initially adsorbate-free p(2×2) buckled-dimer Si0.5Ge0.5(100), bearing 1.6 adsorbed Cl atoms per nm², in-plane supercell area: 1.23 nm2 by rev-vdW-DF2//r²SCAN+rVV10 (remark: one random arrangement of the alloy; r2SCAN+rVV10 missed its lab check on level shifts) -> surface-modification-induced change in vacuum level relative to the electrostatic potential at the slab center 0.37 eV
bare monoclinic ZrO2(-111), reaction Zr* + 4 CH3SH(g) → Zr vacancy holding 4 H + Zr(SCH3)4(g) at a top Zr atom (originally bonded to 6 O), 1.33 nm² cell by HSE06-D3(BJ)//r²SCAN+rVV10 (remark: r2SCAN+rVV10 missed its lab check on which materials etch) -> energy change of the overall reaction per etched atom 1.19 eV
otherwise H-passivated Ge(001)-2×1 surface, reaction Br* + H* → HBr(g) (recombinative desorption) at facing atoms of two dimer rows (Ge-Br and Ge-H), 2.56 nm² simulation cell by HSE06-D3(BJ)//r²SCAN+rVV10 (remark: r2SCAN+rVV10 missed its lab check on barriers; a spin crossing wasn't calculated) -> forward reaction barrier, Ea,fwd 2.29 eV
interstitial Ge near the interface of HfO2/SiO2 on Si0.75Ge0.25(001) strained to Si, 0.9 Å into the Si0.75Ge0.25 from interface 4, the lower (001) face of Si0.75Ge0.25 against SiO2, bonded to 3 O at charge +2, bonded to 2 Si at charge -1 by TASK (remark: one site in one model; the same calculation in HSE06 missed its lab check) -> effective correlation energy U for defect charge q = 0 1.77 eV
t-ZrO2:Eu (P42/nmc) with 12.5% Eu on the cation sublattice and 3.12% charge-compensating V_O on the O sublattice, fully relaxed, single Zr28Eu4O62 SQS by DFT-PBEsol (remark: not checked against measurements; the tetragonal cell is distorted, and is tetragonal only on average; the cell is held, and may deform if free) -> mean electronic dielectric constant 5.42
boron nitride (BN) (F-43m), substitutional Si on the B site at a perfect screw dislocation, Burgers vector 1/2⟨110⟩, line along ⟨110⟩, lowest-energy core found, one defect per 10.2 Å of dislocation line by DFT-r2SCAN -> dNN(Si), bulk, q = +1 1.68 angstrom, Löwdin partial charge of Si in the bulk for the +1 charge state 1.62 e
Zn4SeS3 (P-43m), Co replacing Zn (Co_Zn), ordered alloy, under the most favorable growth conditions for the defect, Δμ_Co = 0 eV and Δμ_Zn = -0.91 eV relative to the elemental phases by r²SCAN with HSE06 band edges (remark: not checked against measurements) -> formation energy at the VBM for charge state 0 0.13 eV, formation energy at the VBM for charge state -1 2.67 eV, formation energy at the VBM for charge state -2 6.67 eV, midgap formation energy 0.13 eV
pair of neutral Re and Os atoms in vacuum, energetically most favorable electronic state identified by scalar-relativistic r²SCAN -> energy gap between the two lowest electronic configurations found at 1 Å 0.05 eV, energy gap between the two lowest electronic configurations found at 1.1 Å 0.03 eV, energy gap between the two lowest electronic configurations found at 1.2 Å 0.01 eV, energy gap between the two lowest electronic configurations found at 1.3 Å 0.52 eV, energy gap between the two lowest electronic configurations found at 1.4 Å 0.71 eV, energy gap between the two lowest electronic configurations found at 1.5 Å 0.77 eV
GaAs(110) surface with each top-layer Ga capped by one OH and each top-layer As by one H, band of the O-H stretch of OH bonded to Ga (5 modes per cell) at the reacting site before the step O-H* + MoO2Cl2 → O-MoO2Cl* + HCl, slab model with a cell area of 1.4 nm² by r²SCAN+rVV10 (remark: not checked against measurements) -> infrared intensity I⊥ (per cell, field perpendicular to the surface plane) 49 km/mol
pristine W(110), gain peak (mostly the symmetric C-H stretch of CH2 bonded to C and Ru) in the infrared difference spectrum (after less before, reacting groups only, field normal to the surface, 20 cm-1 line width) of the step Ru(dmbd)(CO)3 → Ru(dmbd)(CO)2* + CO* (dmbd = 2,3-dimethylbutadiene), slab model with a cell area of 1.1 nm² by r²SCAN+rVV10 (remark: not checked against measurements; the product may have lower forms) -> per-cell gain in infrared absorption intensity, given as that of one equally tall line 7.0 km/mol
polar orthorhombic (Pca21) HfO2 with Mg on 3.12% of the cation sites and W on 3.12% of the cation sites, stress-free, one quasi-random Hf30MgWO64 cell by DFT-HSE06 (remark: not checked against measurements) -> cell parameter a 5.244 angstrom, b-axis lattice constant 5.026 angstrom, c-axis lattice constant 5.057 angstrom
protonolysis reaction SiBr3OCH3(g) + CH3OH(g) → SiBr2(OCH3)2(g) + HBr(g) by CCSD(T)//ωB97X-D3(BJ) (remark: the same calculation in ωB97M-V missed its lab check on activation energies; its basis overbinds saddles with such heavy atoms, so the barrier is probably too low) -> activation enthalpy at 298 K relative to the separated reactants on the singlet surface 51.2 kJ/mol
interstitial O atom beneath the ZrSi2(021) surface with Si termination, axes c < a < b, 1.6 O atoms/nm², most stable site within 2.58 Å below the surface by rev-vdW-DF2 -> maximum atomic displacement d_max in the host 0.39 angstrom, deformation energy E_def of the host lattice 1.02 eV
amorphous phase of Sc2O3, one N2 molecule, at one cell's bottleneck, in a ring of 5 Sc and 5 O atoms, centred 1.62 Å from the nearest atom of the undisturbed glass, closest contact N to O 2.15 Å by PBE0-D3(BJ) on r²SCAN+rVV10 geometries (remark: not checked against measurements; a learned potential made the glass; bonds of the glass change; for the intact gas, which may also react with the glass; the gas is partly an ion, which semilocal DFT favours; a lower path may be missing) -> permeation activation energy EP (maximum along the most favorable pathway through the glass, measured from the free gas) 4.25 eV, overall diffusion barrier along the optimal minimum-energy path (MEP) through the glass, referenced to the lowest-energy site 2.95 eV
InGaZnO4 (P2/m), W on In's site next to Zn on Ga's site, with its cations ordered, on the In site with 6 O neighbours at a mean 2.19 Å, net spin 0 μB at charge +2 and 1 μB at charge +1 by DFT-HSE06 (remark: from an extrapolated curve; such barriers missed their lab check, and real ones can be far lower) -> Marcus-theory energy barrier to electron capture, initial charge +2 0.05 eV, hole capture barrier from Marcus theory (initial charge state +1) 0.35 eV
In adatom on a freestanding 1T-phase SnSe2 monolayer by dielectric-dependent range-separated hybrid r²SCAN -> stable charge state at midgap Fermi level 1 e, highest thermodynamically stable charge state 1 e, most negative stable charge state 0.00 e
a-In–Ga–Zn–O with cation ratio In:Ga:Zn = 1:4:1, Ga atom (bonded to 4 O at 1.82 to 1.86 Å) (the lower in coupling of 2 such), non-defective cell, melt-quench realization 7 by DFT-r2SCAN (remark: such values missed their lab check; a learned potential made the glass) -> ⁷¹Ga NMR quadrupolar coupling parameter C_Q 4.5 MHz, asymmetry parameter of the nuclear quadrupole interaction 0.85
amorphous In-Zn oxide (In:Zn = 1:1), In atom (neighbours O at 2.10, 2.15, 2.18, 2.24 and 2.62 Å; H at 1.82 Å; nearest metal In at 3.26 Å; 1.82 Å from the defect) at an O vacancy holding one H (charge -1; as H on metal; the missing O was bonded to 1 In and 3 Zn; nearest metals Zn at 2.2 Å, Zn at 2.2 Å, Zn at 2.2 Å, In at 2.3 Å and Zn at 2.7 Å) by LAK on r²SCAN geometries (remark: such values missed their lab check, which had only other elements; a learned potential made the glass; it may ionize in a larger cell; metals trap two of the electrons, and in HSE06 such forms are almost never as stable as charge +1) -> indium-115 quadrupolar coupling C_Q -164 MHz, asymmetry parameter of the nuclear quadrupole interaction 0.66
Y interstitial in amorphous SiOCN with an H content of 11%, q = +2, ensemble mean over amorphous models, lowest-energy site in each by DFT-r2SCAN (remark: the glass is a bond-switching model) -> net Bader charge of Y 1.91 e, net magnetic moment (spin) 1 Bohr magnetons
carborundum (SiC) (F-43m), interstitial helium at the 90° Shockley partial with an carbon core, Burgers vector 1/6⟨112⟩, line along ⟨110⟩, glide plane (111), core structure: glide set, with the double-period reconstruction, one defect per 12.3 Å of line by HSE06 on r²SCAN geometries (remark: not checked against measurements) -> equilibrium charge state q at the dislocation core for EF = E_VBM + Eg/2 0.00 e, thermodynamically stable defect charge state in bulk, midgap Fermi level 0.00 e
GaEt3 adsorbed on fluorinated rutile TiO2(110), with 5.2 terminal F and 5.2 bridging F per nm², coverage 0.87 per nm², reacted: split into GaC4H10 (on F) and C2H5 (on F), 1 Ga-C bond opened by rev-vdW-DF2//r²SCAN+rVV10 (remark: not checked against measurements; a self-trapped state could be lower; the gap nearly closes, so it's sensitive to the cell and method; depends on the slab's thickness; the surface is metastable, as it has a lower form) -> adsorption energy of the reacted state relative to the gas-phase molecule (negative if exothermic) -1.95 eV
β-Si3N4(0001) with 6.0 NH2 and 6.0 NH per nm², reaction Si-N-H* + Ti(NMe2)4 → Si-N-Ti(NMe2)3* + HNMe2 (next cycle's ligand exchange; following N-H* + SiCl4 → N-SiCl3* + HCl and then N-SiCl3* + NH3 → N-SiCl2(NH2)* + HCl and then N-SiCl2(NH2)* + NH3 → N-SiCl(NH2)2* + HCl and then N-SiCl(NH2)2* + NH3 → N-Si(NH2)3* + HCl; the grafted Si is bonded to one NH of the surface), 1.50 nm² cell by HSE06-D3(BJ)//r²SCAN+rVV10 with a ωB97M-V cluster correction (remark: r2SCAN+rVV10 missed its lab check on barriers) -> transition-state energy above the adsorbed reactants 0.80 eV, TS energy relative to isolated reactants 0.05 eV, reverse barrier from the adsorbed products 0.42 eV
monoclinic ZrO2 (P21/c), Nb on Zr's site next to Sc on Zr's site, in its lowest form at each charge by DFT-HSE06 (remark: not checked against measurements) -> relaxation volume in charge state -1 with the Fermi level at the valence band maximum -2.2 Å³, relaxation volume for q = -1, EF at the CBM -1.7 Å³
amorphous In-Zn oxide (In:Zn = 1:3), In atom (with a share of the trapped electrons; neighbours O at 2.09, 2.14, 2.15 and 2.23 Å; nearest metal Zn at 2.81 Å; 1.99 Å from the defect) at an O vacancy with one H 2.1 Å away (charge -1; as H on metal; the missing O was bonded to 2 In and 2 Zn; the metals nearest to the vacant site are Zn at 1.7 Å, In at 2.0 Å, Zn at 2.3 Å, In at 2.6 Å and Zn at 2.6 Å) by LAK on r²SCAN geometries (remark: such values missed their lab check, which had only other elements; a learned potential made the glass; it may ionize in a larger cell; metals trap two of the electrons, and in HSE06 such forms are almost never as stable as charge +1) -> indium-115 quadrupolar coupling C_Q 177 MHz, asymmetry parameter of the nuclear quadrupole interaction 0.29